Computed values

Ti₂VO₄ (space group Fdd2, #43) / r2SCAN+U / average Ti Bader charge: 2.00 e / average V Bader charge: 1.52 e / average O Bader charge: -1.38 e
C₁₃H₁₃AgN₄O₃S (space group P1̄, #2) / r2SCAN+SOC / hole-band spin splitting: 0.00 meV / valence-band spin-splitting coefficient α: 0.00 eV Å / spin splitting of the conduction band: 0.00 meV / conduction band spin splitting parameter α_c: 0.00 eV Å
Sc₆RhO₁₂ (space group R3̄, #148) / DFT-r2SCAN / net magnetization: 0.00 μB/atom
MnSe₂O₅ (space group Pbcn, #60) / r2SCAN+U / E_hull: 0.0 meV/atom / crystallographic density D_x: 4.22 g/cm^3 [observed: density = 4.2 g/cm³ (ZnSe2O5 type, single crystal)]
Nb₄SnC₂Te (space group P6̄m2, #187) / DFT-r2SCAN / V_zz at the Sn nucleus: -26.9 ×10²¹ V/m² / Sn-site field-gradient asymmetry parameter: 0.00 / V_zz at the C nucleus: 0.14 ×10²¹ V/m² / C-site field-gradient asymmetry parameter: 0.00 / V_zz at the Te nucleus: 9.14 ×10²¹ V/m² / Te-site field-gradient asymmetry parameter: 0.00
TaRu2Zn (space group Fm-3m) / DFT-r2SCAN / average Bader volume of Ta: 12.8 Å³ / average Bader volume of Ru: 17.1 Å³ / average Bader volume of Zn: 11.0 Å³
CsAgBr2 (space group P4/nmm) / r2SCAN+rVV10 shifted to the HSE06 gap / n_o(589 nm): 1.89 / n_c(589 nm): 1.88
MgZn₂WO₆ (space group R3, #146) / DFT-r2SCAN / ab-plane hole mass: 1.9 m0 / hole eff. mass (c direction): 5.7 m0